Simulation summary

When the point defect La_Ga in monoclinic Ga₂O₃ (Ga_oct site, q = 0) is calculated with HSE, the distance from La to O (the nearest O) is 2.23 Å, the stretching force constant between La and O (the nearest O) is 9.0 eV/Å², the distance from La to O (the 2nd to 3rd nearest O) is 2.25 Å, the stretching force constant between La and O (the 2nd to 3rd nearest O) is 8.5 eV/Å², the distance from La to O (the 4th to 5th nearest O) is 2.42 Å and the stretching force constant between La and O (the 4th to 5th nearest O) is 4.0 eV/Å².
When the point defect La_In in c-In₂O₃ (In site with C2 symmetry, neutral charge state) is calculated with GGA-PBEsol, the distance from La to O (the 2 nearest O) is 2.29 Å, the stretching force constant between La and O (the 2 nearest O) is 6.1 eV/Å², the distance from La to O (the 3rd to 4th nearest O) is 2.36 Å, the stretching force constant between La and O (the 3rd to 4th nearest O) is 4.9 eV/Å², the distance from La to O (the 5th to 6th nearest O) is 2.42 Å and the stretching force constant between La and O (the 5th to 6th nearest O) is 3.5 eV/Å².